Computed values

compound  space group  system  theory  result
Ca2MgZn3O6  R3  -  SevenNet-l3i5 (machine-learned potential)  elastic constant C44 29.78 GPa
TiWO₅  Amm2  -  DFT-PBEsol  density of states within about 0.2 eV of the Fermi level 0.088 states/eV per atom
In₂AlGaO₆  R3  -  DFT-PBEsol  computed smallest direct gap 2.299 eV
B3 AgCl  -  +2% strain applied along the [110] axis  PET-OMAD-S (machine-learned potential)  energy relative to the unstrained cell 0.283 meV/atom; uniaxial stress, positive in tension 0.206 GPa